Simulation summary

crystal	symmetry	case	method	net Bader charge on In in the ground state [e]	change in In Bader charge relative to the perfect crystal [e]
bixbyite In2O3	-	Te_{O} center, charge +2, atom: In with 4 O at 2.05 to 2.17 Å and 1 Te at 2.60 Å, 2.6 Å from the defect	r²SCAN	1.69	-0.24
zincblende InP	F-43m, #216	Ga_{P} center, charge -2, atom: In with 1 Ga at 2.50 Å and 3 P at 2.60 Å, 2.5 Å from the defect	r²SCAN	0.56	-0.28